formula	symmetry	case	theory	result	measured
Zn2OSe	I-42d, no. 122	-	HSE06	calculated smallest direct gap 1.770 eV; hole eff. mass (directional harmonic avg.) 2.111 m0	-
zinc-blende ZnSe	F-43m, no. 216	applied [110]–[001] shear of +3.6%	HSEsol	calculated smallest direct gap 2.160 eV	unstrained ZnSe (zincblende, F-43m): band gap 2.7 eV (298 K)
Rb4Au4Se2TeS	Imm2, no. 44	-	HSE06	calculated smallest direct gap 2.946 eV	-
NSe2O	P-1, no. 2	-	M08-SO	calculated smallest direct gap 4.415 eV	-
LiSr2AgAs2	P-6m2, no. 187	lattice parameters set to LiSr2AgP2 values	BEEF-vdW	calculated smallest direct gap 0.464 eV	-
monoclinic zinc tungsten oxide	-	+2% uniaxial deformation along [010]	DD-RSH-CAM	calculated smallest direct gap 5.769 eV	-
TlSbTeO6	P312, no. 149	biaxially strained by +2% in the (0001) plane, cell otherwise fixed	HSE06	calculated smallest direct gap 2.857 eV	-
GaAl2P3	C2221, no. 20	-	HSE06	calculated smallest direct gap 2.299 eV	-